First-principles data

* wurtz-stannite Ag2CdSnS4: DFT-PBEsol volume 23.8 Å³/atom
* InSiS3, V_In[0] in a sheet, periodic cell with 30 atoms: LAK theoretical widest gap near the Fermi level 1.184 eV, theoretical gap between filled and empty levels 0.000 eV
* Hf4NiSi [P4/mcc, tetragonal]: hybrid DFT (HSE06) density of states within about 0.4 eV of the Fermi level 0.677 states/eV per atom
* SrMg5Bi4 [P-3m1, trigonal], K_Sr, site fraction 1/4: hybrid DFT (HSE06) (remark: doubtful: the k-mesh, or the interpolation on it, may be too coarse) theoretical widest gap near the Fermi level 0.508 eV
* ScCu2Si [Cmcm, orthorhombic], Sb_Si, site fraction 1/8: DFT (r2SCAN) density of states within about 0.4 eV of the Fermi level 0.371 states/eV per atom
* TiRuRhIn [F-43m, cubic]: DFT (r2SCAN) energy of formation -0.67 eV/atom
* La6CO5 [C2/m], (010) surface, 10.9 Å film: hybrid DFT (HSE06) (remark: doubtful: it includes the strain energy of another functional's geometry) surface energy 1.04 J/m2
* Sn3Pt2S10 [C2/m, monoclinic], two-dimensional crystal, 1 layer thick: r2SCAN+rVV10 electron affinity 4.69 eV
* CdAs2 (cadmium diarsenide) [P2_1/c, monoclinic], (100) facet, slab thickness = 9.6 Å: DFT (LDA) ionization energy 4.36 eV
* Cs2RbTiF6 [I4/m, tetragonal], S_F (6-fold site), site fraction 1/18: DFT (r2SCAN) net spin moment of the cell 2 μB, largest spin moment on one atom 0.748 μB
* AuCu3-type YbSn3, (111) facet, slab thickness = 5.3 Å: BEEF-vdW work function 3.74 eV
* ZrPtZn2 [F-43m, cubic]: DFT (r2SCAN) volume 16.1 Å³/atom
* Hf2CSn [R-3m]: hybrid DFT (HSE06) density of states within about 0.4 eV of the Fermi level 0.370 states/eV per atom
* CdCo2F6 [P-31m, trigonal], (10-10) facet, slab thickness = 9.0 Å: r2SCAN+rVV10 (remark: doubtful: it includes the strain energy of another functional's geometry) surface energy 0.97 J/m2
* TiPtGe2 [Pmc2_1, orthorhombic]: DFT (r2SCAN) volume 16.7 Å³/atom
* K2AgAuS2 [Amm2, orthorhombic]: MACE-MPA-0 (machine-learned potential) Poisson's ratio (Hill average) -0.334, longitudinal speed of sound in a polycrystal 2.264 km/s, transverse speed of sound in a polycrystal 1.790 km/s, elastic Debye temperature 190.0 K
* Ag9PdCu6 [Pm], close pair: MACE-MPA-0 (machine-learned potential) interaction energy of the pair (negative for attraction) 0.094 eV
* InAl2P2Sb [I-4m2, tetragonal]: DFT-PBEsol bulk modulus 67 GPa
* In2GaAlN2P2 [P1]: MACE-MPA-0 (machine-learned potential) energy of formation -0.24 eV/atom
* CsHg2InSe4 [I222], S substituting for Se, 1 in 16: DD-r2SCANH theoretical widest gap near the Fermi level 3.143 eV, theoretical gap between filled and empty levels 3.143 eV
* Sc4HfNi5 [P4/mmm], (101) surface, 9.2 Å film: DFT-PBEsol density of states within about 0.2 eV of the Fermi level 0.734 states/eV per atom
* Al2Ga2Se4TeS [P1]: DFT (r2SCAN) volume 28.2 Å³/atom
* CsClF2 [C2/m], (010) surface, 12.1 Å film: DFT-PBEsol theoretical band gap 3.29 eV
* MgAuZn2 [I-4m2, tetragonal]: DFT-PBEsol volume 15.7 Å³/atom
* BeAg2I4 [I-42m], (101) surface, 16.7 Å film: DFT-PBEsol ionization energy 5.93 eV
* Al2Si2O7 [P2_1/c, monoclinic], V_Al[0], periodic cell with 44 atoms: r2SCAN+D4 net spin moment of the cell 3 μB, largest spin moment on one atom 0.663 μB
* CaNi4AsP2 [P4/mmm], S substituting for P, 1 in 8: PBEsol+DMFT largest lasting moment of a d shell in the paramagnet 0.087 μB, largest instantaneous moment of a d shell 0.981 μB
* ZrCoPt2 [I4/mmm, tetragonal], (100) facet, slab thickness = 3.9 Å: DFT-PBEsol (remark: doubtful) spin polarisation near the Fermi level -27.41 %
* Hf4O, (010) film, about 14 Å thick: HSE12s theoretical band gap 0.00 eV
* VRu2Zn [Fm-3m, cubic], (110) facet, slab thickness = 6.3 Å: DFT (r2SCAN) density of states within about 0.2 eV of the Fermi level 0.671 states/eV per atom
* YRh2B2C [I4/mmm, tetragonal], (100) facet, slab thickness = 9.4 Å: DFT (r2SCAN) mean distance to the nearest neighbour 1.885 Å, distance between the film's outermost nuclei 7.617 Å, shortest distance between two atoms 1.451 Å
* TaPd6Bi [P4/mmm, tetragonal]: DFT-PBEsol density of states within about 0.4 eV of the Fermi level 0.555 states/eV per atom